DFT results

AlH3(N(CH3)3) adsorbed on Al-terminated θ-CuAl2(001) precovered with 1.1 dmap per nm², 1.83 nm² cell, dmap: 1-dimethylamino-2-propoxide
functional: rev-vdW-DF2
remark: this method missed its lab check on clean surfaces; the surface itself rearranges; the clean surface's cell may differ in width
ΔE_ads relative to the clean surface (positive = weaker adsorption): 0.14 eV

gas-phase reaction NH2Cl → NHCl + H
functional: ωB97M(2)//PBE0-D3(BJ)
remark: not checked against measurements
bond dissociation enthalpy at 298 K: 384.4 kJ/mol

single gas-phase pair of neutral Rb and Ir atoms, zero of energy at infinitely separated atoms, lowest electronic state obtained
functional: scalar-relativistic CCSD(T)
remark: not checked against measurements; lacks spin-orbit coupling, which matters here
interaction energy ΔE_int at 1.8 Å: 4.063 eV
interaction energy ΔE_int at 2 Å: 0.976 eV
interaction energy ΔE_int at 2.2 Å: -0.415 eV
interaction energy ΔE_int at 2.4 Å: -1.178 eV

silicon carbide (SiC) (P6₃mc), substitutional B on the Si site at the (5,3) triple Shockley stacking fault on the (0001) plane, 4H structure, stacking in Zhdanov notation toward the Si-polar face, net charge -1, ΔE = E(site) − E(bulk h site on the polar fault's lower-energy side)
functional: r2SCAN (VASP)
remark: not checked against measurements; uncertain by about 0.01 eV from the potential step across the fault
relative defect energy ΔE at a cubic (k) site 0.9 Å from the fault mid-plane towards the anion-polar face: 0.110 eV
E_seg (hexagonal stacking, 1.6 Å from the fault midplane toward the cation face): 0.067 eV
relative defect energy ΔE at a cubic (k) site 3.5 Å from the fault mid-plane towards the anion-polar face: 0.172 eV
segregation energy in a cubic-stacked layer 4.1 Å from the fault centre towards the cation face: 0.100 eV
relative defect energy ΔE at a cubic (k) site 13.5 Å from the fault mid-plane towards the anion-polar face: 0.290 eV

amorphous multicomponent oxide with In, Ga and Zn cations in a mole ratio of 4:2:3, Zn atom (neighbours O at 1.95, 1.95, 1.98 and 1.99 Å; nearest metal Zn at 2.75 Å; 3.22 Å from the defect) at an O vacancy (charge +2; the missing O was bonded to 1 In, 2 Ga and 1 Zn; nearest metals In at 2.2 Å, Ga at 2.2 Å, Ga at 2.4 Å, Zn at 3.1 Å and Ga at 3.2 Å)
functional: DFT (r2SCAN)
remark: such values missed their lab check; a learned potential made the glass; the structure isn't a minimum in HSE06
nuclear quadrupole coupling constant C_Q of ⁶⁷Zn: 19.3 MHz
quadrupolar asymmetry: 0.67

amorphous Si₄₄N₆₂H₂₆ (a model of SiN:H at 20 at.% H concentration), one Kr atom
functional: r2SCAN+rVV10
remark: not checked against measurements; the glass is a bond-switching model
overall permeation barrier along the optimal minimum-energy path (MEP) through the glass, referenced to the isolated gas species (5-cell median): 4.23 eV
activation energy for permeation with ZPE correction (peak of the most favourable route through the glass, measured from the free gas, median across 5 cells): 4.25 eV
median diffusion barrier over 5 cells (highest point on the lowest-barrier path through the glass, relative to the lowest-energy site): 3.50 eV
ZPE-corrected E_a for diffusion (energy maximum on the lowest-barrier route through the amorphous solid, relative to the deepest site, median of 5 cells): 3.50 eV

single W atom adsorbed on a free-standing 1H-MoS₂ monolayer containing one substitutional Nb at one Mo site
functional: r2SCAN+rVV10
remark: this method missed its lab check; a lower state that displaces an atom of the sheet isn't counted
E_b at the lowest-energy site, relative to the free atom (positive = bound): 4.13 eV
energy relative to bulk W at its deepest site: 4.23 eV
energy of the lowest-energy site referenced to the adatom on the pristine sheet: -2.21 eV

gaseous GeH3(vinyl), name: vinylgermane
functional: ωB97X-D3(BJ)
Ge–H interatomic distance (central atom to ligand): 1.535 Å
Ge–C interatomic distance (central atom to ligand): 1.938 Å
smallest angle between Ge–C and Ge–H bonds at the same Ge atom: 108 °
maximum bond angle θ(C-Ge-H): 111 °
minimum H-Ge-H angle: 108 °
widest angle at germanium between two Ge–H bonds: 110 °